Computed values

[PBEsol with Hubbard-I f levels] orthorhombic Eu3BO6 in #36: theoretical gap in the Hubbard-I limit, where it is zero or a 4f level sets it = 3.1 eV
[PBEsol with Hubbard-I f levels] monoclinic YbNaSi2O6 in #15: theoretical gap in the Hubbard-I limit, where it is zero or a 4f level sets it = 4.5 eV
[PBEsol with Hubbard-I f levels] trigonal Eu2O2S in #164: theoretical gap in the Hubbard-I limit, where it is zero or a 4f level sets it = 2.9 eV